{"formula": "hafnon (HfSiO4)", "case": "Zn at the Hf position (ZnHf), N↑ − N↓ equivalent to 1 μB at q = +1 and 0 μB at q = 0", "xc": "DD-r2SCAN", "remark": "the same atoms are lower as another defect; from an extrapolated curve; such barriers missed their lab check, and real ones can be far lower", "classical capture barrier from the configuration-coordinate curves (hole capture at charge 0) [eV]": 0.00, "Marcus capture barrier (hole capture at charge 0) [eV]": 0.01}
{"formula": "intermetallic CoTi", "sg": "#221", "case": "C at a vacancy trap on the Co sublattice, C coordination: 2 Co + 4 Ti", "xc": "r2SCAN+rVV10 on rescaled r2SCAN geometries", "remark": "not checked against measurements; run without spin, though r2SCAN and PBEsol would make the crystal ferromagnetic; a site further from the vacancy may bind it more", "binding energy of interstitial C to the vacancy (positive if they attract, without zero-point energy) [eV]": -0.05, "binding energy of interstitial C to the vacancy (positive if they attract, with zero-point energy from r2SCAN) [eV]": -0.04}
{"formula": "indium phosphide (InP)", "sg": "#216", "case": "P recoil, E_PKA = 10.9 eV, single run, coordination 4 In, 144-atom box, 0 K, recoil angle ≈3° to [100] and 52° to a PKA-to-neighbor bond vector, impact parameter b = 1.9 Å for In 4.5 Å ahead", "xc": "r2SCAN molecular dynamics", "time of the highest potential energy [fs]": 88.5, "distance of the struck atom from its site (at the highest potential energy) [Å]": 3.51, "closest In-In approach in the cell [Å]": 2.76, "closest In-P approach in the cell [Å]": 2.10, "closest P-P approach in the cell [Å]": 2.01}
{"formula": "Mg at the Ir/α-Al2O3 coincidence phase boundary, (111) plane of Ir against the Al-terminated (0001) plane of α-Al2O3", "case": "lowest-energy interstitial site, 1 solute per 0.77 nm², 3:1 surface-cell coincidence, twist 30°, Al2O3 strain -1.1% and -1.1%", "xc": "r²SCAN", "remark": "not checked against measurements; an idealized interface, with no sites tried inside the Al2O3; the cell's two interfaces act on each other across the thin layer", "segregation energy from a substitutional site in bulk Ir (negative if bound) [eV]": -0.15}
{"formula": "gallium nitride (GaN)", "case": "Li–Mg complex (LiGa–MgGa), net magnetization 1 μB (q = 0), 2 μB (q = -1), metastable geometry for q = -1", "xc": "DD-r2SCAN", "transition level above valence band (0/-1) [eV]": 2.92, "transition level below conduction band (0/-1) [eV]": 0.77}
{"formula": "magnesium cadmium telluride (Mg3CdTe4)", "sg": "#215", "case": "Co at the Cd position (CoCd), atomically ordered alloy", "xc": "r2SCAN+rVV10", "distance from the Co atom to its nearest neighbour, Te (charge +1) [Å]": 2.58, "displacement of the Co atom from the lattice site (charge +1) [Å]": 0.01, "distance from the Co atom to its nearest neighbour, Te (charge 0) [Å]": 2.63, "displacement of the Co atom from the lattice site (charge 0) [Å]": 0.01, "distance from the Co atom to its nearest neighbour, Te (charge -1) [Å]": 2.61, "displacement of the Co atom from the lattice site (charge -1) [Å]": 0.11}
{"formula": "a shorted capacitor of polar (Pca21) ZrO2 (001) between W(110) electrodes", "case": "8 cation planes thick, bcc W strained to fit the film, abrupt single-domain model, polarization counted from cubic fluorite, with 1 O added for each outermost cation at its top interface", "xc": "TASK on r2SCAN+rVV10 geometries", "remark": "not checked against measurements; such voltages were far off in lab checks, mostly with the wrong sign", "built-in voltage (top electron barrier minus bottom, at zero displacement field) [V]": -0.09}
{"formula": "a-Ga-Zn-O (cation ratio Ga:Zn = 5:1)", "case": "O atom (bonded to 3 Ga at 1.83 to 1.94 Å), pristine, quenched model 5", "xc": "LAK on r2SCAN geometries", "remark": "such values missed their lab check; a learned potential made the glass", "quadrupole coupling C_Q of ¹⁷O [MHz]": 4.80}